TlSe-type InGaSe$_2$, external pressure of 1 GPa
functional: N12
computed energy gap: 0.00 eV

β-Mg$_2$P$_2$O$_7$
functional: LC-ωPBE
computed energy gap: 13.35 eV